Simulation summary

When the neutral H vacancy (V_H) in rhombohedral Li4RuH6 (#167) (44-site supercell) is calculated with r²SCAN, the total spin moment per cell is 1 μB and the largest atomic spin magnetic moment is 0.167 μB.
When neutral antisite Sb on the S sublattice (Sb_S) (site 3 of 3) in trigonal SbS (#164) (36-site supercell) is calculated with PBEsol+D3(BJ) (remark: doubtful), the total spin moment per cell is 0.064 μB and the largest atomic spin magnetic moment is 0.003 μB.
We ran r²SCAN+rVV10 on P substituting for Se in Mo2SeTe3 (P2/m) (1 in 4) (remark: doubtful: the moment doesn't fit the electron count, so bands are partly filled on this k-mesh) and found that its total spin moment per cell is 0.555 μB and its largest atomic spin magnetic moment is 0.094 μB.
We ran TPSS on the neutral Si vacancy (V_Si) (site 2 of 5) in tetragonal GeSi4 (#119) (50-site supercell) and found that its total spin moment per cell is 2 μB and its largest atomic spin magnetic moment is 0.128 μB.
We ran PBEsol on W at the Sc position (W_Sc) in thortveitite-type Sc2Ge2O7 (1 out of 8) and found that its total spin moment per cell is 3 μB.
We ran r²SCAN on Se substituting for Zn in ZnMoO4 (P2/c) (1 in 4) and found that its total spin moment per cell is 2 μB.
We ran PBEsol on H substituting for O in zircon-type LuVO4 (I41/amd) (1 in 24) and found that its total spin moment per cell is 0.926 μB and its largest atomic spin magnetic moment is 0.570 μB.
We ran PBEsol on Cd at the Ag position (Cd_Ag) in tetragonal BaAgTeF (#129) (25% Cd-doped) (remark: doubtful: the cells may be in different spin or electronic states, so their differences needn't come from the stated change) and found that its total spin moment per cell is 0.468 μB.
We ran LDA on Cd at the Ga position (Cd_Ga) (5-fold site) in tetragonal PuGa6 (#125) (1 out of 24) (remark: not the ground state; doubtful) and found that its total spin moment per cell is 21.65 μB.
When S at the Br position (S_Br) in hexagonal LaBr3 (1 out of 18) is calculated with PBEsol, the total spin moment per cell is 0.998 μB and the largest atomic spin magnetic moment is 0.420 μB.
When N at the O position (N_O) (site 1 of 3) in monoclinic KGaCr2O8 (#12) (1 out of 24) is calculated with rMS-RPBEl, the total spin moment per cell is 1.003 μB and the largest atomic spin magnetic moment is 0.569 μB.
When Mo at the Se position (Mo_Se) in beta-InSe (1 out of 16) is calculated with r²SCAN+rVV10, the total spin moment per cell is 2 μB and the largest atomic spin magnetic moment is 1.734 μB.
When a neutral K vacancy in Cs2K2HgAs2 (R-3m) (28-atom cell) is calculated with r²SCAN+D3(BJ)-ATM (remark: doubtful: the moment doesn't fit the electron count, so bands are partly filled on this k-mesh), the total spin moment per cell is 0.832 μB and the largest atomic spin magnetic moment is 0.080 μB.
When the neutral Br vacancy (V_Br) (site 1 of 3) in rhombohedral PbGe2Br6 (#166) (36-site supercell) is calculated with LDA (remark: doubtful: the moment doesn't fit the electron count, so bands are partly filled on this k-mesh), the total spin moment per cell is 0.557 μB and the largest atomic spin magnetic moment is 0.135 μB.
We ran r²SCAN on As at the Se position (As_Se) (site 2 of 2) in trigonal Pb3SSeTe (#156) (1 out of 6) (remark: doubtful) and found that its total spin moment per cell is 0.498 μB and its largest atomic spin magnetic moment is 0.122 μB.
We ran PBEsol+U on a neutral Cu-on-B antisite (site 2 of 4) in Li6CuB4O10 (P1, No. 1) (42-atom host supercell) and found that its total spin moment per cell is 2 μB and its largest atomic spin magnetic moment is 0.667 μB.
When Se at the Ag position (Se_Ag) in chalcopyrite AgGaS2 (#122) (1 out of 8) is calculated with r²SCAN, the total spin moment per cell is 0.998 μB and the largest atomic spin magnetic moment is 0.413 μB.
We ran PBEsol+D3(BJ) on Si substituting for Sb in CsSnSb (P63mc) (1 in 8) (remark: doubtful) and found that its total spin moment per cell is 0.333 μB and its largest atomic spin magnetic moment is 0.138 μB.
We ran r²SCAN+rVV10 on Mn at the Si position (Mn_Si) (site 2 of 5) in 15R-SiC (1 out of 20) and found that its total spin moment per cell is 3 μB and its largest atomic spin magnetic moment is 2.726 μB.
We ran PBEsol on Ni substituting for Zn in chalcopyrite ZnSnP2 (I-42d) (1 in 8) (remark: doubtful: the moment doesn't fit the electron count, so bands are partly filled on this k-mesh) and found that its total spin moment per cell is 0.591 μB and its largest atomic spin magnetic moment is 0.209 μB.
We ran LDA on W at the Fe position (W_Fe) in naquite (FeSi) (1 out of 16) (remark: doubtful: the moment doesn't fit the electron count, so bands are partly filled on this k-mesh) and found that its total spin moment per cell is 2.568 μB and its largest atomic spin magnetic moment is 0.391 μB.
When B at the S position (B_S) in monoclinic SO3 (#14) (1 out of 8) is calculated with LDA+U, the total spin moment per cell is 3 μB and the largest atomic spin magnetic moment is 1.227 μB.
When C at the O position (C_O) (site 3 of 4) in orthorhombic NbVO5 (#62) (1 out of 20) is calculated with r²SCAN+rVV10, the total spin moment per cell is 2 μB and the largest atomic spin magnetic moment is 0.880 μB.
When the neutral H interstitial (H_i) in orthorhombic Sr2SnS3Se (#40) (28-site supercell) is calculated with vdW-DF2, the total spin moment per cell is 1 μB and the largest atomic spin magnetic moment is 0.202 μB.
When a neutral B interstitial in Hf2WIrO8 (Cmmm) (24-atom cell) is calculated with PBEsol (remark: doubtful), the total spin moment per cell is 0.000 μB and the largest atomic spin magnetic moment is 0.000 μB.
When a neutral Y vacancy in YSeF (P4/nmm) (24-atom cell) is calculated with r²SCAN+rVV10 (remark: doubtful: the moment doesn't fit the electron count, so bands are partly filled on this k-mesh), the total spin moment per cell is 0.778 μB and the largest atomic spin magnetic moment is 0.374 μB.
We ran r²SCAN on Gd at the In position (Gd_In) in InSb (12.5% Gd-doped) and found that its total spin moment per cell is 7 μB and its largest atomic spin magnetic moment is 7.111 μB.
We ran LDA on Br substituting for B in Co20Al3B6 (Fm-3m) (1 in 6) (remark: doubtful) and found that its total spin moment per cell is 15.74 μB.
When Pb at the Sb position (Pb_Sb) in cubic ZrRhSb (#216) (25% Pb-doped) is calculated with r²SCAN (remark: doubtful), the total spin moment per cell is 0.430 μB and the largest atomic spin magnetic moment is 0.070 μB.
We ran PBEsol on a neutral Zn vacancy (site 2 of 2) in MgHgZn2Te4 (R3m) (32-atom cell) (remark: doubtful) and found that its total spin moment per cell is 0.172 μB and its largest atomic spin magnetic moment is 0.024 μB.
We ran PBEsol on the neutral Mn vacancy (V_Mn) in rhombohedral MgMnC2O6 (#148) (40-site supercell) and found that its total spin moment per cell is 13 μB and its largest atomic spin magnetic moment is 3.900 μB.
When Nb at the Si position (Nb_Si) (site 2 of 2) in α-Si3N4 (#159) (1 out of 24) is calculated with r²SCAN+rVV10 (remark: doubtful: the cell isn't fully relaxed), the total spin moment per cell is 1 μB and the largest atomic spin magnetic moment is 0.467 μB.